| crystal | symmetry | method | heat of formation [eV/atom] | experiment |
|---|---|---|---|---|
| SrNi7Al8 | R3m, #160 | r²SCAN | -0.58 | - |
| MnSn2V8WO28 | P-1, #2 | r²SCAN | -2.35 | - |
| BiRhSe | P213, #198 | r2SCAN+rVV10 | -0.50 | - |
| Hf2Ti | P-6m2, #187 | r²SCAN | 0.03 | - |
| Ta3Hg2C2 | R-3m, #166 | PBEsol | -0.40 | - |
| Ba35ZnO36 | Cm, #8 | r2SCAN0 | -2.69 | - |
| Zn16PdSn15O48 | R3, #146 | r2SCANh | -1.70 | - |
| ScZr3C3Br2 | P2/m, #10 | PBEsol | -1.18 | - |
| KLaF4 | I41/amd, #141 | r²SCAN | -4.00 | - |
| ZnGa4GeSi3O15 | P21/m, #11 | HSE06 | -2.20 | - |
| Ca5V3O13 | P63/m, #176 | HSE06 | -2.86 | - |
| Ac3MgIr | R3m, #160 | PBEsol | -0.32 | - |
| Ba2Si3O8 | P21/c, #14 | HSE06 | -3.06 | formation enthalpy = -1000.2 kcal/mol (298 K) |
| NiPt2InTe2 | P63/mmc, #194 | r²SCAN | -0.35 | - |
| Tl2UO4 | I4/mmm | r²SCAN | -2.26 | - |
| Hf3AsS3 | P63/m | r²SCAN | -1.51 | - |